We ran harmonic transition-state theory on rev-vdW-DF2 on the reaction Rh(hfac)(CO)2* + O* → Rh(CO)2* + CF3C(O)2CHC(CF3)O* on Rh(211) (hfac: hexafluoroacetylacetonate) (remark: this method missed its lab check on barriers; the path may rise further; the barrier may be too low, as DFT didn't follow the whole path; a much lower path may exist; only an estimate, as no saddle converged) and found that its log10 of the forward rate constant in site⁻¹ s⁻¹ at 200 °C and unit coverages is -1.9, its log10 of the forward rate constant in site⁻¹ s⁻¹ at 300 °C and unit coverages is 0.6, its log10 of the forward rate constant in site⁻¹ s⁻¹ at 400 °C and unit coverages is 2.3 and its log10(k_rev/s⁻¹) at 300 °C, per site at unit coverages is 5.6.

When the bond scission of adsorbed CH₂CHCH that gives CHCHCH* and H* on molybdenum (110) is calculated with harmonic transition-state theory on optB88-vdW//rev-vdW-DF2 (remark: the same calculation in rev-vdW-DF2 missed its lab check on barriers), the log10(k1/s⁻¹), forward step, T = 200 °C is 10.0, the log10(k1/s⁻¹), forward step, T = 300 °C is 10.6, the log10(k1/s⁻¹), forward step, T = 400 °C is 11.0 and the log10(k_rev/s⁻¹) at 300 °C, per site at unit coverages is 5.9.

We ran harmonic transition-state theory on rev-vdW-DF2 on SiCl₃F* → SiCl₃* + F* on Ru/Si-terminated RuSi(110) with the CsCl structure (remark: this method missed its lab check on barriers; the path may rise further; only an estimate, as no saddle converged) and found that its log10(k1/s⁻¹), forward step, T = 200 °C is 5.1, its log10(k1/s⁻¹), forward step, T = 300 °C is 6.4, its log10(k1/s⁻¹), forward step, T = 400 °C is 7.3, its log10(k_rev/s⁻¹) at 300 °C, per site at unit coverages is 0.9 and its log10 of the reaction probability per gas-surface collision at 300 °C is -6.6.

We ran harmonic transition-state theory on r2SCAN+rVV10//rev-vdW-DF2 on the reaction Ta((CH3)3CN)(N(CH3)2)3(NH2)* → Ta((CH3)3CN)(N(CH3)2)3(NH)* + H* on N-terminated ε-TaN(10-11) (remark: the same calculation in rev-vdW-DF2 missed its lab check on barriers) and found that its log10(k1/s⁻¹), forward step, T = 200 °C is 6.3, its log10(k1/s⁻¹), forward step, T = 300 °C is 7.5, its log10(k1/s⁻¹), forward step, T = 400 °C is 8.4 and its log10(k_rev/s⁻¹) at 300 °C, per site at unit coverages is -4.4.

When the surface reaction CH₂CH* + O* ⟶ CH₂C* + OH* on the Cu(111) slab is calculated with harmonic transition-state theory on optB88-vdW//rev-vdW-DF2 (remark: the same calculation in rev-vdW-DF2 missed its lab check on barriers), the log10 of the forward rate constant in site⁻¹ s⁻¹ at 200 °C and unit coverages is 4.2, the log10 of the forward rate constant in site⁻¹ s⁻¹ at 300 °C and unit coverages is 5.8, the log10 of the forward rate constant in site⁻¹ s⁻¹ at 400 °C and unit coverages is 6.9 and the log10(k_rev/s⁻¹) at 300 °C, per site at unit coverages is 3.0.

When the reaction SiBr2CH3* → SiBrCH3* + Br* on Si-terminated C54-TiSi2(111) is calculated with harmonic transition-state theory on rev-vdW-DF2 (remark: this method missed its lab check on barriers), the log10(k1/s⁻¹), forward step, T = 200 °C is 11.6, the log10(k1/s⁻¹), forward step, T = 300 °C is 11.8, the log10(k1/s⁻¹), forward step, T = 400 °C is 11.9 and the log10(k_rev/s⁻¹) at 300 °C, per site at unit coverages is 10.9.

When CH₃CH(CH₃)NC(CH₃)NC(CH)CH₃(a) → CH₃CH(CH₃)NCCH₃(a) + CH₃C(CH)N(a), NiAl(110), Al/Ni termination is calculated with harmonic transition-state theory on optB88-vdW//rev-vdW-DF2 (remark: the same calculation in rev-vdW-DF2 missed its lab check on barriers), the log10(k1/s⁻¹), forward step, T = 200 °C is 2.8, the log10(k1/s⁻¹), forward step, T = 300 °C is 4.6, the log10(k1/s⁻¹), forward step, T = 400 °C is 5.9 and the log10(k_rev/s⁻¹) at 300 °C, per site at unit coverages is 5.3.

When the reaction Mo(NH2)F4* → MoF4* + NH2* on Mo/N-terminated β-Mo2N(001) is calculated with harmonic transition-state theory on r2SCAN+rVV10//rev-vdW-DF2 (remark: the same calculation in rev-vdW-DF2 missed its lab check on barriers; may include the slab's own magnetism; the program warned about an electronic state), the log10(k1/s⁻¹), forward step, T = 200 °C is 2.1, the log10(k1/s⁻¹), forward step, T = 300 °C is 4.1, the log10(k1/s⁻¹), forward step, T = 400 °C is 5.4 and the log10(k_rev/s⁻¹) at 300 °C, per site at unit coverages is 5.0.

When the reaction cyclo[C(CH2CH3)CH2CH2CH2CH]* → cyclo[C(CH2CH3)CH2CH2CHCH]* + H* on Ni-terminated δ-Ni2Si(100) (axes b < a < c) is calculated with harmonic transition-state theory on rev-vdW-DF2 (remark: this method missed its lab check on barriers), the log10(k1/s⁻¹), forward step, T = 200 °C is 5.6, the log10(k1/s⁻¹), forward step, T = 300 °C is 6.9, the log10(k1/s⁻¹), forward step, T = 400 °C is 7.9, the log10(k_rev/s⁻¹) at 300 °C, per site at unit coverages is 8.4 and the log10 of the reaction probability per gas-surface collision at 300 °C is 0.0.

When the reaction cyclo[CH2CHCHCHCHCH]* → C6H6* + H* on Si-terminated hexagonal MoSi2(10-11) is calculated with harmonic transition-state theory on r2SCAN+rVV10//rev-vdW-DF2 (remark: the same calculation in rev-vdW-DF2 missed its lab check on barriers), the log10(k1/s⁻¹), forward step, T = 200 °C is 4.9, the log10(k1/s⁻¹), forward step, T = 300 °C is 6.6, the log10(k1/s⁻¹), forward step, T = 400 °C is 7.9 and the log10(k_rev/s⁻¹) at 300 °C, per site at unit coverages is 0.6.

When NH₃* → NH₂* + H* on Ru(0001) precovered with 5.9 NH/nm² (slab area 1.02 × 10⁻¹⁴ cm² per cell) is calculated with harmonic transition-state theory on optB88-vdW//rev-vdW-DF2 (remark: the same calculation in rev-vdW-DF2 missed its lab check on clean surfaces' barriers), the log10(k1/s⁻¹), forward step, T = 200 °C is 2.6, the log10(k1/s⁻¹), forward step, T = 300 °C is 4.4 and the log10(k1/s⁻¹), forward step, T = 400 °C is 5.7.

When the reaction TiF* + H* → Ti* + HF* on N/Ti-terminated TiN(100) is calculated with harmonic transition-state theory on rev-vdW-DF2 (remark: this method missed its lab check on barriers; a structure isn't fully relaxed; freeing the products takes more than this barrier; a reactant or product has no intact minimum), the log10 of the forward rate constant in site⁻¹ s⁻¹ at 200 °C and unit coverages is -9.4, the log10 of the forward rate constant in site⁻¹ s⁻¹ at 300 °C and unit coverages is -5.4 and the log10 of the forward rate constant in site⁻¹ s⁻¹ at 400 °C and unit coverages is -2.7.

We ran harmonic transition-state theory on optB88-vdW//rev-vdW-DF2 on Ir(C₂H₄)Cl₂(ads) → IrCl₂(ads) + C₂H₄(ads) on Ir(111) (remark: the same calculation in rev-vdW-DF2 missed its lab check on barriers) and found that its log10(k1/s⁻¹), forward step, T = 200 °C is 8.1, its log10(k1/s⁻¹), forward step, T = 300 °C is 8.9 and its log10(k1/s⁻¹), forward step, T = 400 °C is 9.4.

We ran harmonic transition-state theory on rev-vdW-DF2 on the reaction BC* → B* + C* on Si-terminated tetragonal WSi2(112) (remark: this method missed its lab check on barriers; the surface itself rearranges) and found that its log10(k1/s⁻¹), forward step, T = 200 °C is -5.9, its log10(k1/s⁻¹), forward step, T = 300 °C is -2.6 and its log10(k1/s⁻¹), forward step, T = 400 °C is -0.3.

When the reaction SiClCH3* → SiCH3* + Cl* on Si-terminated CoSi2(111) is calculated with harmonic transition-state theory on rev-vdW-DF2 (remark: this method missed its lab check on barriers), the log10(k1/s⁻¹), forward step, T = 200 °C is 5.1, the log10(k1/s⁻¹), forward step, T = 300 °C is 6.4, the log10(k1/s⁻¹), forward step, T = 400 °C is 7.3 and the log10(k_rev/s⁻¹) at 300 °C, per site at unit coverages is 6.4.

We ran harmonic transition-state theory on rev-vdW-DF2 on the reaction AlCpI2* → AlCpI* + I* on Al-terminated Al3Ta(110) (remark: this method missed its lab check on barriers) and found that its log10(k1/s⁻¹), forward step, T = 200 °C is 10.0, its log10(k1/s⁻¹), forward step, T = 300 °C is 10.4, its log10(k1/s⁻¹), forward step, T = 400 °C is 10.7, its log10(k_rev/s⁻¹) at 300 °C, per site at unit coverages is 12.4 and its log10 of the reaction probability per gas-surface collision at 300 °C is 0.0.

When the reaction AlFI3* → AlFI2* + I* on Al-terminated Al3Ti(110) is calculated with harmonic transition-state theory on rev-vdW-DF2 (remark: this method missed its lab check on barriers), the log10(k1/s⁻¹), forward step, T = 200 °C is 6.9, the log10(k1/s⁻¹), forward step, T = 300 °C is 7.9, the log10(k1/s⁻¹), forward step, T = 400 °C is 8.6 and the log10(k_rev/s⁻¹) at 300 °C, per site at unit coverages is 0.1.

We ran harmonic transition-state theory on optB88-vdW//rev-vdW-DF2 on the ALD surface step TiBr₄* + H* → TiBr₃* + HBr* on the Al-terminated γ-TiAl(110) slab (remark: the same calculation in rev-vdW-DF2 missed its lab check on barriers; only an estimate, as no saddle converged) and found that its log10 of the forward rate constant in site⁻¹ s⁻¹ at 200 °C and unit coverages is -7.4, its log10 of the forward rate constant in site⁻¹ s⁻¹ at 300 °C and unit coverages is -3.5, its log10 of the forward rate constant in site⁻¹ s⁻¹ at 400 °C and unit coverages is -0.8 and its log10(k_rev/s⁻¹) at 300 °C, per site at unit coverages is 12.1.

When the reaction Nb(N(CH3)2)2* → Nb(N(CH3)2)* + N(CH3)2* on Si-terminated NbSi2(10-12) is calculated with harmonic transition-state theory on r2SCAN+rVV10//rev-vdW-DF2 (remark: the same calculation in rev-vdW-DF2 missed its lab check on barriers), the log10(k1/s⁻¹), forward step, T = 200 °C is 7.7, the log10(k1/s⁻¹), forward step, T = 300 °C is 8.9, the log10(k1/s⁻¹), forward step, T = 400 °C is 9.7 and the log10(k_rev/s⁻¹) at 300 °C, per site at unit coverages is 5.7.

When the elementary step CHC* → CH* + C* on HfN(100) with mixed Hf/N termination is calculated with harmonic transition-state theory on rev-vdW-DF2 (remark: this method missed its lab check on barriers; the program warned about an electronic state), the log10(k1/s⁻¹), forward step, T = 200 °C is -15.2, the log10(k1/s⁻¹), forward step, T = 300 °C is -10.3, the log10(k1/s⁻¹), forward step, T = 400 °C is -6.9 and the log10(k_rev/s⁻¹) at 300 °C, per site at unit coverages is 4.0.

When MoO₂Br* → MoO₂* + Br* on the Si-terminated Mo₃Si(110) surface is calculated with harmonic transition-state theory on optB88-vdW//rev-vdW-DF2 (remark: the same calculation in rev-vdW-DF2 missed its lab check on barriers), the log10(k1/s⁻¹), forward step, T = 200 °C is 5.1, the log10(k1/s⁻¹), forward step, T = 300 °C is 6.5, the log10(k1/s⁻¹), forward step, T = 400 °C is 7.5 and the log10(k_rev/s⁻¹) at 300 °C, per site at unit coverages is 5.3.

When CHCCHCHCCH(ads) → CHCCHCHC(ads) + CH(ads) on W(110) is calculated with harmonic transition-state theory on r2SCAN+rVV10//rev-vdW-DF2 (remark: the same calculation in rev-vdW-DF2 missed its lab check on barriers), the log10(k1/s⁻¹), forward step, T = 200 °C is 3.1, the log10(k1/s⁻¹), forward step, T = 300 °C is 4.9, the log10(k1/s⁻¹), forward step, T = 400 °C is 6.1, the log10(k_rev/s⁻¹) at 300 °C, per site at unit coverages is 2.1 and the log10 of the reaction probability per gas-surface collision at 300 °C is 0.0.

We ran harmonic transition-state theory on r2SCAN+rVV10//rev-vdW-DF2 on the bond scission of adsorbed CHCHCHCHCO that gives CCHCHCHCO* and H* on cobalt (0001) (remark: the same calculation in rev-vdW-DF2 missed its lab check on barriers) and found that its log10(k1/s⁻¹), forward step, T = 200 °C is 8.3, its log10(k1/s⁻¹), forward step, T = 300 °C is 9.2 and its log10(k1/s⁻¹), forward step, T = 400 °C is 9.9.